DFT results

evGW0 predicts that rhombohedral aluminum carbide has a theoretical E_g of 2.46 eV. As measured, Al4C3 (R-3m) has a band gap of 3.0 eV (approximate value).

HSE06 gives LiCaN (space group Pnma, no. 62) a theoretical E_g of 2.40 eV.

HSE06 predicts that Si5O(PO4)6 (space group R-3) has a theoretical E_g of 7.89 eV.

DD-RSH-CAM with spin-orbit coupling gives Ag2CdSiTe3Se (space group Cm) a theoretical E_g of 1.23 eV.

HSE06 gives clinoenstatite (magnesium metasilicate) a theoretical E_g of 6.72 eV. Measurements on MgSiO3 (enstatite, Pbca) find a band gap of 8.8 eV (300 K, normal-incidence specular reflectance).

r2SCAN predicts that Mg3Pd4Au (space group Pmmm) has a theoretical E_g of 0.00 eV.

HSE06 predicts that Al7BN8 (space group Cm) has a theoretical E_g of 5.06 eV.

HSE06 predicts that Sr3Al3N5 (space group P-1, no. 2) has a theoretical E_g of 3.35 eV.

r2SCAN gives potassium gallium hydride (KGaH4) (space group Pnma, no. 62) a theoretical E_g of 5.56 eV.

r2SCAN gives YF3 (space group P-3c1) a theoretical E_g of 8.45 eV.

HSE06 gives NaLuMgMoO6 (space group P21, no. 4) a theoretical E_g of 4.05 eV.

HSE06 predicts that sodium selenate (Na2SeO4) (space group Fddd, no. 70) has a theoretical E_g of 5.70 eV.

r2SCAN gives Pt2RhGe (space group I4/mcm, no. 140) a theoretical E_g of 0.00 eV.

HSE06 gives Zn2ScSbO6 (space group R3, no. 146) a theoretical E_g of 4.56 eV.

HSE06 predicts that Ca5(PO4)3 (space group P63/m, no. 176) has a theoretical E_g of 0.00 eV.

HSE06 gives MgSc2Te4 (space group Fd-3m) a theoretical E_g of 1.13 eV.